crystal & case & functional & remark & band-center energy of the second-lowest Ti d level in the majority-spin conduction band, referenced to the VBM [eV] & bottom of the second-lowest majority-spin titanium d level in the conduction band above the valence band edge [eV] & top of the next-to-lowest majority-spin-channel Ti d band inside the conduction band, referenced to the VBM [eV] & filling of the second-lowest majority-channel Ti d resonance in the conduction band [%] & share on Ti of the second-lowest majority-spin Ti d level in the conduction band [%] \\
\hline
heavily doped β-Ga$_2$O$_3$ (C2/m) in which Ti occupies 1.67% of the Ga positions (N_Ti = 6.3×10²⁰ cm⁻³) & periodic array of neutral dopants, site beside 6 O, at the undoped r2SCAN lattice, no spin-orbit coupling & TASK on r²SCAN geometries & not checked against measurements & 7.02 & 6.68 & 7.53 & 0.0 & 38 \\